Computed values

We ran PW91 on Pb8SeS3Te4 [R-3m, no. 166] (remark: doubtful: it includes the strain energy of another functional's geometry) and found that its mixing enthalpy with respect to R-3m Pb2SeTe and R-3m Pb2STe is 1.977 meV atom⁻¹.